Simulation summary

r²SCAN, with faces that a learned potential relaxed and DFT didn't run on YSF (#164) finished: formation energy of a 5 nm nanoparticle from MLIP-relaxed slabs (no DFT relaxation) = -3.162 eV per atom
BEEF-vdW, with faces that a learned potential relaxed and DFT didn't run on NaLa (#164), face: (0 0 1) finished: formation energy of a 5 nm nanoparticle from MLIP-relaxed slabs (no DFT relaxation) = 0.181 eV per atom